Calculated properties

According to HSE06 ΔSCF on r2SCAN geometries, an In atom (with a share of the trapped electrons; neighbours O at 2.08, 2.11, 2.12 and 2.63 Å; nearest metal In at 2.68 Å; 3.21 Å from the defect) at interstitial H (charge -1; as a hydroxyl; nearest metals Ga at 2.5 Å, Zn at 2.7 Å, In at 3.0 Å, In at 3.2 Å and Zn at 3.6 Å) in amorphous InGaZnO4 (remark: not checked against measurements; a learned potential made the glass; metals trap two of the electrons, and in HSE06 such forms are almost never as stable as charge +1; includes a lasting rearrangement of the glass; without the cell's charged background, about 0.2 eV higher per unit of positive charge) has an In 3d core-level binding energy shift relative to the In average in the defect-free film of -0.44 eV.